Computed values

At the DD-r²SCAN level, an Ir_Si center in Si (silicon) (lowest formation energy configuration for each q) shows a relaxation volume of the defect with charge +1, electron chemical potential at the VBM of -2.5 Å3, a relaxation volume (charge state +1, electron reservoir at the CBM) of -5.2 Å3, a rate of change of the formation energy with equibiaxial tensile strain in (001), charge +1, Fermi level at the top of the valence band of 20 meV/% and a strain sensitivity of the charged-state formation energy at the VBM, q = +1, uniaxial tensile stress along [110], signed per unit tensile strain of 9 meV/%.
At the scalar-relativistic r²SCAN level, the helium–chromium neutral-atom pair in isolation (lowest-energy electronic solution found) shows an energy of the next electron configuration found above the lowest at 0.25 Å separation of 0.97 eV, an energy of the next electron configuration found above the lowest at 0.3 Å separation of 0.75 eV, an energy of the next electron configuration found above the lowest at 0.35 Å separation of 0.53 eV, an energy of the next electron configuration found above the lowest at 0.4 Å separation of 0.27 eV, an energy of the next electron configuration found above the lowest at 0.45 Å separation of 0.01 eV and an energy of the next electron configuration found above the lowest at 0.5 Å separation of 0.25 eV.
At the rev-vdW-DF2//r²SCAN+rVV10 level, the etch reaction AlF3(s) + NMe3(g) → AlF3(NMe3)(g) of AlF3 bulk [R-3c] (remark: only r2SCAN+rVV10 has a lab check's verdict) shows an overall reaction energy, normalized per atom removed of 0.93 eV.
According to optB88-vdW//rev-vdW-DF2, the reaction SiFI2* → SiFI* + I* on Si-terminated C49-TiSi2(021) (axes a < c < b) (remark: not checked against measurements) has an energy change of the surface reaction, each species adsorbed on its own of -0.77 eV.